## ScHf2NbCo8 (R3m), (01-15) surface
r²SCAN results
surface energy: 2.4 J/m2